DFT results

When an O vacancy near the interface of SiO2 on a Si0.5Ge0.5(001) layer strained to the Si lattice (2.7 Å into the amorphous SiO2 from interface 1, at a site bonded to 2 Si) is calculated with TASK (remark: one site in one model; one charge is only metastable; not converged with the cell's size; the same calculation in HSE06 missed its lab check), the defect transition level (+2/+1) above E_V of Si0.5Ge0.5 is -1.24 eV and the defect transition level (+2/0) above E_V of Si0.5Ge0.5 is -2.34 eV. We ran DFT-r2SCAN on interstitial H near the interface of pseudomorphic Si0.5Ge0.5 on Si(001) (1.4 Å into the Si0.5Ge0.5 from interface 1, bonded to 1 Ge + 1 Si at charge +1, bonded to 1 Si at charge -1) (remark: one site in one model; a metastable level in HSE06; its depth differs with its charge; the same calculation in HSE06 missed its lab check) and found that its defect transition level (+1/0) above E_V of Si0.5Ge0.5 is 0.19 eV.